Calculated properties

At the G0W0@r2SCAN level, CsBa3O(N3)2F3 [C2/m] shows a calculated band gap by G0W0 of 5.19 eV.
According to DFT-HSE06, LiCuCdGeS4 [Pc] has a calculated band gap of 2.3 eV.